## TiNiP2 in Pnma
r2SCAN, from the optical spectrum results
Drude plasma frequency: 3.26 eV

## HgSiSb2 in I-42d, #122
r2SCAN+rVV10 results
bulk modulus B: 54 GPa

## MgNa2GeO4 in Pc, #7
GIPAW in r2SCAN-L, on the structure from r2SCAN results
δ_iso(²⁵Mg): 41.1 ppm

## Ca9Pb3O2 in P-3m1, (01-12) surface
r2SCAN results
γ_surf: 0.8 J/m2